Calculated properties

According to transition-state theory on rev-vdW-DF2//r²SCAN+rVV10, the reaction O-H* + Ru(PhEt)(Et-chd) → O-Ru(PhEt)(Et-chd·H)* (Ru(PhEt)(Et-chd) = (1-ethyl-1,4-cyclohexadiene)(ethylbenzene)ruthenium) at a full inhibitor layer of (dimethylamino)trimethylsilane (bound by SiMe3(NMe2) + H* → SiC3H9* + C2H7N; 2.8 per nm²) on a-SiO2 (4.1 OH/nm²) (1.45 nm² cell, gas at 10 Pa) (remark: not checked against measurements; a higher saddle may lie on the way; a spectator ligand has slipped on or left its metal; an unconfirmed saddle; crowded by its periodic images; one patch of a glass that a learned potential made; the product can fall back, so it assumes a further step that takes 1 s; the slab has a lower form; with estimated vibrations) has a log10 of the net rate per site in s⁻¹ at 150 °C, for this reaction in the absence of competing ones of -47.0, a log10 of the net rate per site in s⁻¹ at 250 °C, for this reaction in the absence of competing ones of -41.2 and a log10 of the net rate per site in s⁻¹ at 350 °C, for this reaction in the absence of competing ones of -37.2.
At the transition-state theory on optB88-vdW//r²SCAN+rVV10 level, the reaction N-H* + HfCl4 → N-HfCl3* + HCl at a full inhibitor layer of benzoic acid (bound by PhCOOH + NH2* → C7H5O2* + NH3; 4.3 per nm²) on non-crystalline Si3N4 with 4.3 surface NH2 and 4.3 surface NH per square nanometer (1.16 nm² cell, gas at 10 Pa) (remark: not checked against measurements; from a constrained structure, not a true saddle; its edge-sharing tetrahedra may be unusually reactive; one patch of a glass that a learned potential made; the final products' energy is unknown; the slab has a lower form; with estimated vibrations) shows a log10 of the net rate per site in s⁻¹ at 150 °C, for this reaction in the absence of competing ones of -34.7, a log10 of the net rate per site in s⁻¹ at 250 °C, for this reaction in the absence of competing ones of -28.5 and a log10 of the net rate per site in s⁻¹ at 350 °C, for this reaction in the absence of competing ones of -24.2.
According to transition-state theory on rev-vdW-DF2//r²SCAN+rVV10, the reaction Ru(EtCp)2 → C14H17Ru* + H* (by C-H scission; Ru(EtCp)2 = bis(ethylcyclopentadienyl)ruthenium) at a full inhibitor layer of 1,2,4-triazole (bound by triazole → C2H3N3*; 3.8 per nm²) on Ru(0001) (clean surface) (1.57 nm² cell, gas at 10 Pa) (remark: not checked against measurements; an unconfirmed saddle; assumes that the H is carried off; the inhibitors move aside, over an unknown barrier; with estimated vibrations) has a log10 of the net rate per site in s⁻¹ at 150 °C, for this reaction in the absence of competing ones of -3.1, a log10 of the net rate per site in s⁻¹ at 250 °C, for this reaction in the absence of competing ones of -2.8 and a log10 of the net rate per site in s⁻¹ at 350 °C, for this reaction in the absence of competing ones of -2.6.
According to transition-state theory on r²SCAN+rVV10, the reaction [C4H9O3P]H* + Mo(NtBu)2(NMe2)2 → [C4H9O3P]Mo(NtBu)2(NMe2)* + HNMe2 (Mo(NtBu)2(NMe2)2 = bis(tert-butylimido)bis(dimethylamido)molybdenum) at a full inhibitor layer of butylphosphonic acid (bound by BuPO3H2 + OH* → PC4H10O3* + H2O; 5.4 per nm²) on a-Al2O3 (7.2 OH/nm²) (1.11 nm² cell, gas at 10 Pa) (remark: not checked against measurements; a chelated product may be lower; crowded by its periodic images; one patch of a glass that a learned potential made; the reference layer relaxed to a lower form; the slab has a lower form; with estimated vibrations) has a log10 of the net rate per site in s⁻¹ at 150 °C, for this reaction in the absence of competing ones of -8.2, a log10 of the net rate per site in s⁻¹ at 250 °C, for this reaction in the absence of competing ones of -7.3 and a log10 of the net rate per site in s⁻¹ at 350 °C, for this reaction in the absence of competing ones of -6.6.